First-principles data

Calculations on a random O atom in a-In–Ga–Zn–O with cation ratio In:Ga:Zn = 2:1:2 (non-defective) with r²SCAN with a full core hole (remark: such values missed their lab check; a learned potential made the glass) yield a mean O K-edge onset energy of the 3 sites coordinated by 2 In and 2 Ga (at a cross section of 0.25 Mb, 1 eV broadening, aligned to the experimental ZnO peak) of 532.28 eV, a site-averaged O K-edge XANES onset energy (5 sites with 2 In, 1 Ga, and 1 Zn nearest neighbors, 0.25 Mb cross-section criterion, 1 eV broadening, energy scale aligned with the measured ZnO peak) of 532.04 eV, a mean O K-edge onset energy of the 8 sites coordinated by 2 In and 2 Zn (at a cross section of 0.25 Mb, 1 eV broadening, aligned to the experimental ZnO peak) of 531.81 eV, a mean O K-edge onset energy of the 7 sites coordinated by 3 In and 1 Zn (at a cross section of 0.25 Mb, 1 eV broadening, aligned to the experimental ZnO peak) of 531.52 eV, a site-averaged O K-edge XANES onset energy (6 sites with 1 In, 1 Ga, and 1 Zn nearest neighbors, 0.25 Mb cross-section criterion, 1 eV broadening, energy scale aligned with the measured ZnO peak) of 532.00 eV and a site-averaged O K-edge XANES onset energy (3 sites with 1 In, 1 Ga, and 2 Zn nearest neighbors, 0.25 Mb cross-section criterion, 1 eV broadening, energy scale aligned with the measured ZnO peak) of 532.12 eV.
With LAK with a full core hole on r²SCAN geometries, we obtain for an O atom (neighbours In at 2.08 Å (which has 6 O), In at 2.13 Å (5 O), In at 2.14 Å (6 O)) in amorphous In-Ga-Zn oxide (In:Ga:Zn = 2:3:1) (defect-free, quenched sample 1, 1 eV broadening, energy scale calibrated to ZnO's measured peak) (remark: such values missed their lab check; a learned potential made the glass) an O K-edge onset energy (σ = 0.25 Mb) of 531.11 eV, an O K-edge XAS centroid (528–548 eV) of 538.25 eV, a location of the 1st of 2 maxima in the O K-edge absorption cross-section of 532.5 eV and an O K-edge NEXAFS peak energy (2nd peak out of 2) of 536.3 eV.